Calculated properties

Task: estimate the r2SCAN meta-GGA result for tetragonal Mg2PdAg [P4/mmm].
Answer: unscreened plasma frequency 8.01 eV, root-mean-square Fermi velocity 11.4 ×10⁵ m/s, bulk resistivity × electron mean free path 8.93 ×10⁻¹⁶ Ω m², lowest Drude plasma frequency 8.00 eV, plasma frequency along the direction where it is highest 8.03 eV and ρλ product along the best axis 8.74 ×10⁻¹⁶ Ω m²